DFT results

Formula; Case; Method; Remark; Result
InGaZnO4 (amorphous, low density, 5.24 g/cm³); "O atom (bonded to 1 In, 1 Ga and 1 Zn; to 1 In, 1 Ga and 2 Zn without the defect; 1.85 Å from the defect) at an O vacancy (charge +2; the missing O was bonded to 1 In and 3 Zn; nearest metals In at 2.2 Å, Zn at 2.3 Å, Zn at 2.4 Å, Zn at 2.5 Å and Ga at 3.6 Å)"; r2SCAN; "such values missed their lab check; a learned potential made the glass; includes a lasting rearrangement of the glass"; "¹⁷O QCC (C_Q) 5.77 MHz; asymmetry parameter η of the electric field gradient tensor 0.41"
α-cristobalite SiO2(101) with 4.9 single silanols per nm²; "reaction O-Sn(NMe2)3* + NH2 → O-Sn(NMe2)2(NMeCH2)* + NH3 (hydrogen abstraction by a radical; following O-H* + Sn(NMe2)4 → O-Sn(NMe2)3* + HNMe2; the grafted Sn is bonded to one O of the surface), 1.63 nm² cell"; r2SCAN+rVV10; "not checked against measurements; a lower path may exist; depends on whether the radical takes a hydrogen bond"; "forward reaction barrier from the adsorbed state 0.00 eV; transition-state energy relative to the separated reactants -0.16 eV; Eb,rev referenced to the adsorbed products 1.25 eV; energetic span of the reaction path, desorption included (largest rise from any state to a later one) 0.60 eV"